{"compound": "InRh2YGe", "space_group": "P4/nmm, no. 129", "method": "SCAN", "density of states within about 0.2 eV of the Fermi energy [states/eV per atom]": 0.506}
{"compound": "AuVTi2", "space_group": "Ama2, no. 40", "method": "PET-OMat-S (machine-learned potential)", "softest optical mode frequency at q = 0 (negative if unstable) [cm-1]": 93.84}
{"compound": "ZnPb5SeTe5", "space_group": "P3m1, no. 156", "method": "PBEsol", "enthalpy of formation [eV atom⁻¹]": -0.33}
{"compound": "Pb2SnTiO6", "space_group": "Fm-3m", "system": "+1.5% biaxial strain in the (001) plane", "method": "r2SCAN", "volume per atom [A^3/atom]": 13.1}
{"compound": "Ti4ZrTe10", "space_group": "P-3m1, no. 164", "method": "r2SCAN-L", "remark": "doubtful: it includes the strain energy of another functional's geometry", "enthalpy of formation [eV atom⁻¹]": -0.83}
{"compound": "Zn2Au9Fe", "space_group": "P4/mmm, no. 123", "method": "PET-OMat-S (machine-learned potential)", "enthalpy of formation [eV atom⁻¹]": -0.04}
{"compound": "Hf2GeSiO8", "space_group": "I-4", "system": "+1% biaxial strain in the (001) plane", "method": "PBEsol", "energy relative to the unstrained structure [meV atom⁻¹]": 2.929, "⟨σ∥⟩ (tension positive) [GPa]": 4.973}
{"compound": "BaSiP2O8", "space_group": "C2/m, no. 12", "system": "-1.6% biaxial strain in the (001) plane", "method": "PBEsol", "energy relative to the unstrained structure [meV atom⁻¹]": 5.810, "⟨σ∥⟩ (tension positive) [GPa]": -4.361}